Simulation summary

Formula & Symmetry & Functional & Result \\
\hline
NaLi₂PuCl₈ & P1̄ & r2SCAN+rVV10 & minimum Li–Cl interatomic distance 2.28 Å; minimum Pu–Cl interatomic distance 2.49 Å; minimum Na–Cl interatomic distance 2.66 Å \\
Ca2MnPt3Ge4 & P-4m2 & r2SCAN & minimum Pt–Ge interatomic distance 2.49 Å; minimum Mn–Ge interatomic distance 2.55 Å; minimum Ca–Ge interatomic distance 3.23 Å \\
K₃AsF₆ & P2₁/c & r2SCAN & minimum As–F interatomic distance 2.06 Å; minimum K–F interatomic distance 2.56 Å \\
Au₃Bi & Pmmn & r2SCAN & NN Au–Au separation 2.82 Å; minimum Au–Bi interatomic distance 3.08 Å \\
CaAg₂GeS₄ & I4̄2m & r2SCAN & minimum Ge–S interatomic distance 2.22 Å; minimum Ag–S interatomic distance 2.60 Å; minimum Ca–S interatomic distance 2.90 Å \\
Rb₂Li₅B₇O₁₄ & Ama2 & r2SCAN & minimum B–O interatomic distance 1.31 Å; minimum Li–O interatomic distance 1.87 Å; minimum Rb–O interatomic distance 2.93 Å \\
ordered Hf₀.₅Zr₀.₅Bi₂ & I422 & r2SCAN+rVV10 & NN Bi–Bi separation 3.05 Å; minimum Hf–Zr interatomic distance 3.11 Å \\
La₃SnO & Cmmm & r2SCAN+rVV10 & minimum La–O interatomic distance 2.46 Å; minimum La–Sn interatomic distance 3.49 Å \\
Tl₉BiTe₆ & I4/m & r2SCAN+rVV10 & minimum Bi–Te interatomic distance 3.17 Å; minimum Tl–Te interatomic distance 3.18 Å \\
C16H18RuS2 & P-1 & r2SCAN+rVV10 & minimum C–H interatomic distance 1.08 Å; NN C–C separation 1.39 Å; minimum C–S interatomic distance 1.75 Å; minimum Ru–C interatomic distance 2.20 Å \\
Zr₃CuAu₂Al₃ & P6̄2m & r2SCAN & minimum Cu–Al interatomic distance 2.59 Å; minimum Au–Al interatomic distance 2.64 Å; minimum Zr–Cu interatomic distance 2.76 Å \\
RbPbMnCl₅ & C2/c & r2SCAN+U+rVV10 & minimum Mn–Cl interatomic distance 2.36 Å; minimum Pb–Cl interatomic distance 2.77 Å; minimum Rb–Cl interatomic distance 3.16 Å \\
SrNiUSe₃ & Cmcm & r2SCAN & minimum Ni–Se interatomic distance 2.41 Å; minimum U–Se interatomic distance 2.83 Å; minimum Sr–Se interatomic distance 3.10 Å \\
AgNi(CO₃)₂ & C2/c & r2SCAN+U & minimum C–O interatomic distance 1.28 Å; minimum Ni–O interatomic distance 2.09 Å; minimum Ag–O interatomic distance 2.11 Å \\
K₃Tl₂AgI₆ & C2/m & r2SCAN+rVV10 & minimum Ag–I interatomic distance 3.15 Å; minimum K–I interatomic distance 3.42 Å; minimum Tl–I interatomic distance 3.44 Å \\
CsTlNpTe₃ & P2₁/m & r2SCAN+rVV10 & minimum Tl–Te interatomic distance 3.06 Å; minimum Np–Te interatomic distance 3.07 Å; minimum Cs–Tl interatomic distance 3.75 Å \\
AsSAt & P2₁/c & r2SCAN+rVV10 & minimum As–S interatomic distance 2.27 Å; minimum As–At interatomic distance 2.76 Å \\
LiCd2CrF8 & Cmmm & r2SCAN+U & minimum Li–F interatomic distance 1.89 Å; minimum Cr–F interatomic distance 1.92 Å; minimum Cd–F interatomic distance 2.19 Å \\
ScRuSn₄ & I4/mcm & r2SCAN & minimum Ru–Sn interatomic distance 2.82 Å; minimum Sc–Ru interatomic distance 2.99 Å \\
KTmSiS4 & P21 & r2SCAN & minimum Si–S interatomic distance 2.10 Å; minimum Tm–S interatomic distance 2.74 Å; minimum K–S interatomic distance 3.20 Å \\
Na3AsOS3 & Cmc21 & r2SCAN & minimum As–O interatomic distance 1.69 Å; minimum As–S interatomic distance 2.16 Å; minimum Na–O interatomic distance 2.26 Å \\
HgP & R3̄m & r2SCAN+rVV10 & NN P–P separation 2.25 Å; NN Hg–Hg separation 3.27 Å \\
Ti₂Mn₃Sb₂ & R3m & r2SCAN & minimum Mn–Sb interatomic distance 2.66 Å; minimum Ti–Mn interatomic distance 2.68 Å \\
Li₃RhH₆ & Pnma & r2SCAN & minimum Rh–H interatomic distance 1.62 Å; minimum Li–H interatomic distance 1.84 Å \\